First-principles data

nickel monosilicide (NiSi) (space group No. 62), freestanding 1.17 nm (010) film, 7 atomic layers, with 3.5 H atoms/nm² adsorbed in an ordered layer on the top face
functional: RPBE on rescaled r2SCAN geometries
remark: not checked against measurements
E_ads per H atom (vs. ½ H2, negative = exothermic, ZPE excluded): -0.36 eV

Mo (space group Im-3m), free-standing 2.9 nm thick (110) film, 13 atomic layers, with 7.1 H atoms/nm² adsorbed in an ordered layer on the top face
functional: r2SCAN meta-GGA
remark: not checked against measurements
E_ads per H atom (vs. ½ H2, negative = exothermic, ZPE excluded): -0.81 eV

CoSi2 (space group Fm-3m), free-standing 1.23 nm thick (111) film, 12 atomic layers, both faces Si-terminated and cut 0.77 Å above the next Co layer, with 8.2 H atoms/nm² adsorbed in an ordered layer on the top face
functional: r2SCAN meta-GGA
remark: not checked against measurements
E_ads per H atom (vs. ½ H2, negative = exothermic, ZPE excluded): -0.35 eV

scandium trialuminide (Al3Sc) (space group No. 221), freestanding 0.72 nm (110) film, 5 atomic layers, both faces Al-terminated, with 4.2 H atoms/nm² adsorbed in an ordered layer on the top face
functional: PBEsol on rescaled r2SCAN geometries
remark: not checked against measurements
E_ads per H atom (vs. ½ H2, negative = exothermic, ZPE excluded): -0.37 eV

nickel disilicide (NiSi2) (space group No. 225), freestanding 0.62 nm (111) film, 6 atomic layers, both faces Si-terminated and cut 0.78 Å above the next Ni layer, with 8 H atoms/nm² adsorbed in an ordered layer on the top face
functional: r2SCAN meta-GGA
remark: not checked against measurements; magnetic here, unlike the bulk, perhaps spuriously
E_ads per H atom (vs. ½ H2, negative = exothermic, ZPE excluded): -0.22 eV

Ir (space group Fm-3m), free-standing 1.78 nm thick (111) film, 8 atomic layers, with 7.8 H atoms/nm² adsorbed in an ordered layer on the top face
functional: r2SCAN meta-GGA
remark: not checked against measurements
E_ads per H atom (vs. ½ H2, negative = exothermic, ZPE excluded): -0.53 eV

aluminum (Al) (space group No. 225), freestanding 0.69 nm (111) film, 3 atomic layers, with 7.3 H atoms/nm² adsorbed in an ordered layer on the top face
functional: RPBE on rescaled r2SCAN geometries
remark: not checked against measurements
E_ads per H atom (vs. ½ H2, negative = exothermic, ZPE excluded): 0.41 eV